Rh3CdB (space group Pm-3m), (111) surface by r²SCAN → surface energy γ 1.90 J/m^2
CuHgAuSiS4 (space group I-4), (110) slab by r²SCAN → surface energy γ 0.36 J/m^2
Y5Au2Si2 (yttrium gold silicide) (space group Cmce), (100) slab by r²SCAN → surface energy γ 1.15 J/m^2
Bi5Rh2O12 (bismuth rhodium oxide) (space group C2/m), (10-1) slab by r²SCAN → surface energy γ 0.43 J/m^2
anatase-type ZrO2, (213) slab by r²SCAN → surface energy γ 1.22 J/m^2 [expt.: ZrO2 (monoclinic, P21/c): mean surface energy = 3.4 J/m² (surface enthalpy, anhydrous surface, averaged over facets, calorimetry on nanoparticles)]
ordered Mg0.25Hg0.25Cd0.5Se (space group I-42m), (101) slab by r2SCAN+rVV10 → surface energy γ 0.60 J/m^2
Li4YAs2 (lithium yttrium arsenide) (space group R-3m), (10-11) slab by r²SCAN → surface energy γ 0.70 J/m^2
MnGaSbO5 (space group Pbam), (201) slab by r2SCAN+U → surface energy γ 0.58 J/m^2
CuAu-ordered GaAs0.5P0.5 (space group P-4m2), (210) slab by r²SCAN → surface energy γ 0.99 J/m^2
TaZnAl (space group Cmcm), (021) surface by r²SCAN → surface energy γ 2.30 J/m^2
Hf2ZrGaC (hafnium zirconium gallium carbide) (space group Cmcm), (001) slab by r²SCAN → surface energy γ 2.12 J/m^2
GePo2O6 (space group P2_1/c), (11-1) slab by r²SCAN → surface energy γ 0.66 J/m^2
SnPN3 (space group P2_1), (11-2) slab by r²SCAN (remark: perhaps lowered by a distortion) → surface energy γ 1.19 J/m^2
U2Co3Si (space group P63/mmc), (10-13) surface by r²SCAN → surface energy γ 2.20 J/m^2
LaMg4O(BO3)3 (space group Cm), (001) slab by r²SCAN → surface energy γ 0.87 J/m^2
ordered Na0.5Li1.5SrCd6 (space group P-6m2), (11-20) slab by r²SCAN → surface energy γ 0.65 J/m^2